Simulation summary

Compound  Space group  Theory  Density of states within about 0.4 eV of the Fermi level [states/eV per atom]
Ba3Cd3Ga6LiZn2  C2  HSEsol  0.419